First-principles data

Task: estimate the r2SCAN on HSE06 geometries result for C substituting for N (C_N) in hexagonal boron nitride (at the measured lattice, charge 0, spin 1/2, about D3h symmetry, nucleus: B with 3 N at 1.44 to 1.46 Å, 2.9 Å from the atom with the most spin, mean of 3 alike).
Answer: ¹¹B nuclear quadrupole coupling eQV_zz/h 3.79 MHz and integrated spin magnetization in the atom's Voronoi volume 0.008 electrons